Compound  Symmetry  Theory  Calculated density [g/cc]  E$_{compound}$ − E$_{competing}$ phases [meV per atom]  Cohesive energy per atom [eV/atom]
Sr$_2$MoOS$_3$  P1  r2SCAN  4.23  112  4.97